self-trapped holes (a peroxide at charge +2) in amorphous Ga-Zn oxide (Ga:Zn = 5:1) by HSE06 hybrid DFT (remark: a learned potential made the glass; not checked against measurements, and a related check on crystals missed) => inter-site SD of the +2/0 charge transition level (CTL) for sites at the top of the VB 0.12 eV, standard deviation of the (+2/0) charge transition level above the VBM, across sites at the top of the valence band 0.14 eV
self-trapped holes (a peroxide at charge +2) in amorphous Ga-Zn oxide (Ga:Zn = 1:2) by HSE06 hybrid DFT (remark: a learned potential made the glass; not checked against measurements, and a related check on crystals missed) => inter-site SD of the +2/0 charge transition level (CTL) for sites at the top of the VB 0.27 eV, standard deviation of the (+2/0) charge transition level above the VBM, across sites at the top of the valence band 0.29 eV